Calculated properties

| compound | space group | case | theory | remark | result |
|---|---|---|---|---|---|
| 3C-SiC | F-43m, No. 216 | N at an interstitial site (N_i), 3C polytype, charge -1, C1 symmetry, local vibrational mode: the highest of 2 | r2SCAN | - | kinetic energy distribution (KED) fraction for the N atom in the defect 0.66; kinetic energy distribution (KED) fraction for one carbon atom 1.43 Å from the defect's nitrogen 0.26; kinetic energy distribution (KED) fraction for one silicon atom 1.61 Å from the defect's nitrogen 0.06; angular deviation from ⟨111⟩ of the motion of the nitrogen atom in the defect 2 ° |
| hafnon (HfSiO4) | - | complex formed by a Ti atom occupying a Hf lattice site and a F atom occupying an O lattice site (Ti_Hf–F_O), charge -1, Cs symmetry, local vibrational mode: the only one, mainly a stretch of Si-F, in a phonon gap | r2SCAN | - | kinetic energy distribution (KED) fraction for the F atom in the defect 0.54; kinetic energy distribution (KED) fraction for one silicon atom 1.64 Å from the defect's fluorine 0.38; angle between the c axis and the displacement of the defect F atom 63 ° |
| InP | - | complex formed by a P vacancy and a C atom occupying a P lattice site (V_P–C_P), charge 0, C1 symmetry, local vibrational mode: the 2nd highest of 3 | r2SCAN | - | kinetic energy distribution (KED) fraction for the C atom in the defect 0.95; fractional contribution to the kinetic energy of the mode from one indium atom located 2.24 Å from the defect carbon 0.02; angular deviation from ⟨110⟩ of the motion of the carbon atom in the defect 5 ° |
| ZnO | - | P atom occupying an O lattice site (P_O), charge 0, Cs symmetry, local vibrational mode: the 2nd highest of 3, in a phonon gap | r2SCAN | may depend on the cell's size and k-points | kinetic energy distribution (KED) fraction for the P atom in the defect 0.53; fraction of the mode's kinetic energy on a Zn atom 2.25 Å from the defect's P atom (larger fraction of 2 such atoms) 0.10; lesser of the fractional contributions to the mode kinetic energy from the 2 Zn neighbours 2.25 Å away from the P of the defect 0.07; angle between the c axis and the displacement of the defect P atom 78 ° |